First-principles data

1. EuGe2-type barium disilicide, (11-20) facet, film thickness 10.2 Å: GGA-PBEsol (remark: doubtful: it includes the strain energy of another functional's geometry) γ_surf 0.6 J/m²
2. Al5As3PSb in Imm2, No. 44, (010) facet, film thickness 4.1 Å: GGA-PBE γ_surf 0.5 J/m²
3. alpha-NaS in P-62m, (10-10) surface, 4.4 Å film: GGA-PBEsol (remark: doubtful: it includes the strain energy of another functional's geometry) γ_surf 0.4 J/m²
4. CsCl-type AgSc, (110) facet, film thickness 12.0 Å: PET-MAD-S 1.6 (machine-learned potential) γ_surf 1.3 J/m²